Computed values

InGaZnO4 in the amorphous state, O atom (neighbours Ga at 1.84 Å (which has 4 O), Zn at 2.04 Å (5 O), In at 2.13 Å (6 O)), defect-free, melt-quenched sample 8, broadened by 1 eV, energy scale aligned to the experimental peak of ZnO; r²SCAN with a full core hole (remark: such values missed their lab check; a learned potential made the glass); X-ray absorption onset E_onset at the O K edge (0.25 Mb criterion): 531.68 eV; center of gravity of the O K-edge absorption from 528 to 548 eV: 538.69 eV; energy position of peak 1 of 2 in the O K-edge X-ray absorption near-edge structure: 534.3 eV; energy of the 2nd of 2 maxima in the oxygen K-edge X-ray absorption spectrum: 538.0 eV